Computed values

1. bond-breaking step HCOOH* → COOH* + hydrogen adatom on iridium (111) with a preadsorbed CO density of 3.9 nm⁻², 1.03 nm² cell: harmonic transition-state theory on RPBE//rev-vdW-DF2 (remark: the reactant is unbound in this method, so this means little) log₁₀ of the forward rate constant kf (s⁻¹) at 200 °C 3.8, log₁₀ of the forward rate constant kf (s⁻¹) at 300 °C 5.4, log₁₀ of the forward rate constant kf (s⁻¹) at 400 °C 6.5
2. reaction Ru(C2H5)Cp(CO)2* → Ru(cyclo[CCHCHCHCH])(C2H5)(CO)2* + H* on Ru(10-15) precovered with 1.8 (Cp) per nm², 1.69 nm² cell: harmonic transition-state theory on RPBE//rev-vdW-DF2 (remark: may be too fast, as any rise to the separated fragments isn't counted) log₁₀ of the forward rate constant kf (s⁻¹) at 200 °C 2.2, log₁₀ of the forward rate constant kf (s⁻¹) at 300 °C 3.8, log₁₀ of the forward rate constant kf (s⁻¹) at 400 °C 4.9, log10 of the reactive sticking coefficient at 300 °C, neglecting site blocking by the layer -10.6
3. CO loss from Rh(CH2CHCH2)(CO)2* to give Rh(CH2CHCH2)(CO)* and CO* on Rh(111) with a pre-existing adlayer of 7.9 CO per nm², 1.01 nm² cell: harmonic transition-state theory on rev-vdW-DF2 (remark: this method missed its lab check on clean surfaces' barriers; may be too fast, as any rise to the separated fragments isn't counted) log₁₀ of the forward rate constant kf (s⁻¹) at 200 °C 9.3, log₁₀ of the forward rate constant kf (s⁻¹) at 300 °C 9.9, log₁₀ of the forward rate constant kf (s⁻¹) at 400 °C 10.4, log10 of the reactive sticking coefficient at 300 °C, neglecting site blocking by the layer 0.0
4. reaction Mo(CH2CHCH2)Cp(CO)2* → Mo(CH2CHCH)Cp(CO)2* + H* on Mo(110) precovered with 4.6 NH per nm², 1.75 nm² cell: harmonic transition-state theory on RPBE//rev-vdW-DF2 (remark: the barrier may be too high, as the path starts above the reactants' lowest state; may be too fast, as any rise to the separated fragments isn't counted) log₁₀ of the forward rate constant kf (s⁻¹) at 200 °C 2.5, log₁₀ of the forward rate constant kf (s⁻¹) at 300 °C 4.4, log₁₀ of the forward rate constant kf (s⁻¹) at 400 °C 5.8, log10 of the reactive sticking coefficient at 300 °C, neglecting site blocking by the layer -0.2